formula  space group  case  functional  remark  result
bare Si0.75Ge0.25(001)-2×1 surface, epitaxially strained to silicon (−1.0%)  -  reaction SiH2Cl2(g) → SiHCl2* + H* (dissociative adsorption) at the two atoms of one dimer (bare Si and bare Si), slab model with a 2.36 nm² lateral cell  r2SCAN+rVV10  not checked against measurements; one random arrangement of the alloy  ΔE_ads before reaction (negative if bound) -0.41 eV; E(product) − E(separated reactants) -2.41 eV
amorphous phase of ZrO2  -  reaction Zr-O + H2O → Zr-OH + H-O of one molecule with one Zr-O bond, attack on Zr bonded to 7 O, cleaving one typical 2.05 Å bond to O that links 3 Zr, at 98° and 140° to that bond  PBE0-D3(BJ) on r2SCAN+rVV10 geometries  the same calculation in r2SCAN+rVV10 missed its lab check on reaction energies; a learned potential made the glass; other bonds change too; the search is unsure in glasses with a metal; the attacked bond doesn't fully break  energy change on reaction, starting from the free gas and the gas-free glass (negative when favoured) 0.17 eV
β-Si3N4(0001) with 6.0 NH2 and 6.0 NH per nm²  -  O atom (in C8H8O2Ru; bonded to C; one of 2 alike) of the adsorbed product of the step Ru(chd)(CO)3 → Ru(chd)(CO)2* + CO (chd = 1,3-cyclohexadiene), coverage 0.67 per nm²  HSE06 ΔSCF on r2SCAN+rVV10 geometries  not checked against measurements; the product may have lower forms  core-level O 1s binding-energy shift (relative to O bonded to C in gaseous Ru(chd)(CO)3) -2.44 eV
beta-Ga2O3  C2/m  Mg on Ga's site, on the Ga site with 6 O neighbours at a mean 2.00 Å, net spin 1 μB at charge 0 and 0 μB at charge -1  DD-r2SCAN  the carrier changes its orbital on the way; the host also self-traps holes; this level is far from its measurements; such barriers missed their lab check, and real ones can be far lower  ΔEb for h⁺ capture (Marcus), initial charge state -1 0.01 eV
one Li atom on free-standing intact monolayer h-BN under 6% biaxial tension  -  initial adsorption site, periodic layer of 72 atoms per supercell  HSE06+rVV10 on r2SCAN+rVV10 geometries  -  E_HOMO − E_vac (atom side) -3.02 eV; lowest unoccupied molecular orbital (LUMO) energy with respect to the vacuum on the atom's side of the sheet -1.80 eV
amorphous SiO2 with 4.1 OH per nm²  -  tetrakis(tert-butoxo)hafnium adsorbed on a full inhibitor layer of acetic acid (bound by AcOH + OH* → C2H3O2* + H2O; 3.4 per nm²), less one molecule per cell,, 1.45 nm² cell  transition-state theory on r2SCAN+rVV10  not checked against measurements; one patch of a glass that a learned potential made; the slab has a lower form; with estimated vibrations  Arrhenius parameter Ea of molecular desorption at 250 °C 1.10 eV; log10 of the desorption prefactor of the molecularly adsorbed species in s⁻¹ at 250 °C 23.2; log10 k_des (k_des in s⁻¹) for desorption of the intact molecule at 150 °C 10.1; log10 k_des (k_des in s⁻¹) for desorption of the intact molecule at 250 °C 12.6
zinc-blende AlAs  -  As-site Sb, charge-neutral  PBEsol (partly with r2SCAN force constants) + T-matrix and Boltzmann transport  the same calculation in r2SCAN missed its lab check  κL at 300 K with 1 × 10¹⁷ defects/cm³ 70.5 W/m-K; lattice thermal conductivity (LTC) with 1 × 10^18 defects/cm^3 at T = 300 K 69.8 W/m-K; κph (T = 300 K, n_def = 1 × 10¹⁹ cm⁻³) 64.3 W/m-K; phononic thermal conductivity at 300 K with 1 × 10²⁰ defects per cubic centimeter 42.3 W/m-K; 300 K lattice thermal conductivity at a defect density of 1E21 cm-3 18.2 W/m-K
the gas-phase reaction Bi(NEtMe)3 → Bi(NHMe)(NEtMe)2 + C2H4  -  -  transition-state theory on CCSD(T)//PBE0-D3(BJ)  not checked against measurements  log10[k∞(200 °C)/s⁻¹] -14.9; log10[k∞(300 °C)/s⁻¹] -10.0; log10[k∞(400 °C)/s⁻¹] -6.5
the gas-phase protolysis Ga(CH3)3 + HCl → Ga(CH3)2Cl + CH4  -  -  ωB97X-D3(BJ)  -  entropy change from separated reactants to the transition state on the singlet potential energy surface at 298 K and 1 bar -138.5 J/(mol K); ZPE correction to the singlet barrier height measured from the isolated reactants 2.2 kJ mol⁻¹
subsurface H migration toward the (100) surface of Ir  -  H areal density 1.7 nm⁻², from the energetically preferred site 2.15–4.3 Å below the surface to that in the top 2.15 Å  RPBE on rescaled rev-vdW-DF2 geometries  the real surface reconstructs, unlike this one  overall barrier height excluding zero-point energy 0.41 eV
adsorbed SiCl4 on clean RuAl(110)  -  coverage 1.00 × 10¹⁴ cm⁻², molecular state  rev-vdW-DF2  at best metastable, as a reacted form is lower in r2SCAN+rVV10  shortest bond length between an Cl atom of the adsorbate and an Ru atom of the surface 2.62 Å
2H-WSe2  P63/mmc  O on Se's site, 2H polytype, at the measured lattice, charge 0, C3v symmetry  DFT-PBEsol  -  mean O–W distance (defect O to 3 W neighbours) 2.067 Å